Crystal  System  Functional  Remark  C_Q(⁶⁷Zn) [MHz]  Asymmetry parameter η of the electric field gradient tensor
InGaZnO<sub>4</sub> quenched into the amorphous state at 270 K ps⁻¹  Zn atom (bonded to 4 O; 3.62 Å from the defect) at an O vacancy holding one H (charge +1; as H on metal; the missing O was bonded to 1 In, 1 Ga and 2 Zn; nearest metals Ga at 1.9 Å, In at 2.2 Å, Zn at 2.3 Å, Zn at 2.5 Å and Zn at 3.6 Å)  r2SCAN  such values missed their lab check; a learned potential made the glass; includes a lasting rearrangement of the glass  19.5  0.55